hybrid DFT (HSE06) gives CuGaSi2O6 (R3) (+2% biaxial strain in the (0001) plane, other dimensions held) a calculated min. direct gap of 2.330 eV, a strain energy of 12.88 meV atom⁻¹ and an average in-plane normal stress (+ tensile, − compressive) of 11.58 GPa.
DFT-PBEsol gives Cs4F3Br (Pmmm, orthorhombic) a calculated min. direct gap of 4.536 eV.
DFT-PBEsol predicts that Ga7P3As4 (R3m) has a calculated min. direct gap of 0.808 eV.
HSE06+D3(BJ) predicts that C14H9I (Pnma, orthorhombic) (at 1.5 gigapascals) has a calculated min. direct gap of 3.313 eV.
hybrid DFT (HSE06) gives ordered BaAu2SnSe0.5S2.5Te (P1, triclinic) a calculated min. direct gap of 1.433 eV.
DFT (r2SCAN) predicts that Al7PSb6 (I-4m2, tetragonal) (+1.5% [100] uniaxial strain) has a calculated min. direct gap of 1.047 eV.
PBEsol+D3(BJ) predicts that Li12As2BiP (Imm2, orthorhombic) (-1.2% [010] uniaxial strain) has a calculated min. direct gap of 1.219 eV.
PBE0 predicts that Lu2YLa3O9 (P3m1, trigonal) (ε = +1.5% along [0001], all other strain components zero) has a calculated min. direct gap of 6.299 eV.